formula  space group  system  theory  remark  result
Ca-Ni-In compound CaNi2In2  No. 12  (010)-oriented surface, d_slab = 7.9 Å  r2SCAN  -  work function 3.8 eV
CoRhF6  R-3  (11-20) surface, 12.4 Å film  r2SCAN  -  largest spin moment on one atom 3.030 μB
KCN  Cc  (010) surface, 8.7 Å film  HSE12  -  computed smallest direct gap 6.970 eV
Ti2OF5  No. 44  oxygen-site sulfur, substitution level 1/4  r2SCAN  -  density of states within about 0.4 eV of the Fermi level 0.360 states/eV per atom; spin polarisation near the Fermi level 87.64 %; net spin moment of the cell 4 μB; largest spin moment on one atom 0.502 μB
Co-Ni compound CoNi5  No. 65  -  PBEsol  -  volume 10 Å³ per atom
Co-Ga compound CoGa2  No. 70  -  r2SCAN  -  lattice constant a 4.727 Å; lattice constant b 8.793 Å; lattice constant c 16.20 Å
In2B2PAs3  No. 8  neutral arsenic antisite on the boron site (site 1 of 2), 32-atom simulation cell, with respect to the elemental phases  vdW-DF3-opt1  doubtful: it includes the strain energy of another functional's geometry  formation energy 0.2 eV
Y-Ag-Ga compound Y2AgGa9  No. 123  neutral missing gallium atom (site 3 of 4), 24-atom simulation cell  r²SCAN+rVV10+SOC  -  density of states within about 0.4 eV of the Fermi level 0.303 states/eV per atom
calcium copper tin oxide (CaCu3Sn4O12)  No. 204  -  PBEsol  -  largest spin moment on one atom 0.600 μB
high-pressure δ-V2O5  -  vanadium-site platinum, 25% Pt substitution  r²SCAN+D3(BJ)-ATM  -  net spin moment of the cell 1 μB; largest spin moment on one atom 0.356 μB
vanadium manganese telluride (VMn3Te8)  -  neutral vanadium antisite on the tellurium site (next to 3 Mn) in a sheet, 36-atom simulation cell  r2SCAN  doubtful: the moment doesn't fit the electron count, so bands are partly filled on this k-mesh  net spin moment of the cell 37.38 μB; largest spin moment on one atom 3.887 μB
Mg2CuAs2O8  No. 2  neutral missing magnesium atom, 26-atom simulation cell, with respect to the elemental phases  PBEsol  -  formation energy 7.8 eV
lanthanum titanium selenide (LaTi14Se12)  No. 8  -  r2SCAN  -  lattice constant a 13.93 Å; lattice constant b 10.72 Å; lattice constant c 9.577 Å
calcium bismuth oxide (Ca2BiO4)  No. 227  neutral missing bismuth atom, 56-atom simulation cell, with respect to the elemental phases  mBEEF  doubtful: it includes the strain energy of another functional's geometry  formation energy 6.2 eV
K4ZnSb2  R-3m  (11-20) surface, 14.8 Å film  HSE12  -  computed band gap 1.2 eV
scandium titanium bismuth antimonide (Sc2Ti2BiSb)  No. 107  antimony-site silicon, substitution level 1/5  r2SCAN  -  lattice constant a 4.060 Å; lattice constant c 15.47 Å; mean distance from the doped site to its 9 nearest neighbours 2.769 Å; change in volume per atom -1.217 %
YbMgSi  Pnma  Cd substituting for Mg, 1 in 8  HSE06  -  density of states within about 0.4 eV of the Fermi level 0.121 states/eV per atom
sodium uranium sulfide (Na2US3)  No. 12  -  PBEsol  -  volume 22 Å³ per atom
Sr3BSbO3  No. 194  antimony-site bismuth, substitution level 1/6  r2SCAN  -  substitution energy 0.4 eV
La-Pd-Ga compound LaPdGa5  No. 123  -  r2SCAN  -  lattice constant a 4.442 Å; lattice constant c 7.035 Å
(110) alpha-CV2 surface  -  d_slab = 10.6 Å  LDA  doubtful: it includes the strain energy of another functional's geometry  surface energy 3.6 J/m²
BaAlSnH  P3m1  neutral H vacancy, 36-atom cell  r2SCAN  -  mean outward shift of the defect site's first shell of neighbours -0.001 Å; largest shift of a host atom 0.026 Å
MoPd12  Im-3  (001) surface, 3.7 Å film  r²SCAN+SOC  -  density of states within about 0.2 eV of the Fermi level 1.346 states/eV per atom
Sc8As2SeS5  No. 71  -  PBEsol  -  volume 18 Å³ per atom